DFT results

With rev-vdW-DF2, we obtain for gaseous Co2(C8H17N2)4 (C8H17N2 has SMILES CC[N-]C(C)=NC(C)(C)C) (derived from the crystal (space group P21/c, 4 formula units per primitive cell)) a dipole moment of 1.40 D and a d_avg(Co–N) of 2.068 angstrom. With ωB97X-D3(BJ), we obtain for gaseous Co(Me-amd)(C2H5) (Me-amd: N,N'-dimethylacetamidinate) (remark: a ground state's spin is unsure) a dipole moment of 3.47 D. Calculations on gaseous W(SiHBrCl)Br4 with ωB97X-D3(BJ) yield a dipole moment of 1.50 D. Calculations on gaseous RhHCl3F with ωB97X-D3(BJ) (remark: a species has a lower, rearranged form) yield a dipole moment of 2.08 D.